First-principles data

When HfCu₄Au (F4̄3m) is calculated with r2SCAN, the N(EF) including spin-orbit coupling is 0.57 per eV per atom.
When CoTi₆N₄ (Cmcm) is calculated with r2SCAN, the Co 3d partial density of states at the Fermi level per eV per Co atom is 0.68, the Ti 3d partial density of states at the Fermi level per eV per Ti atom is 0.65 and the N 2p partial density of states at the Fermi level per eV per N atom is 0.082.
We ran r2SCAN on Ca₃Mn₂Cu₂Sb₄ (P3̄m1) and found that its max. atomic-sphere spin moment ms is 4.22 Bohr magnetons.
We ran r2SCAN on Ca3Ag3Zn2 (Cmcm) and found that its Ca 3d partial density of states at the Fermi level per eV per Ca atom is 0.45, its Ag 4d partial density of states at the Fermi level per eV per Ag atom is 0.028 and its Zn 3d partial density of states at the Fermi level per eV per Zn atom is 0.004.